Simulation summary

A-lanthanum oxide, nickel at the lanthanum position, charge -1, spin 1, about C3v symmetry
functional: r2SCAN on HSE06 geometries
total spin-up minus spin-down population of the La atoms: 0.01 electrons
total spin-up minus spin-down population of the Ni atoms: 1.71 electrons
total spin-up minus spin-down population of the O atoms: 0.28 electrons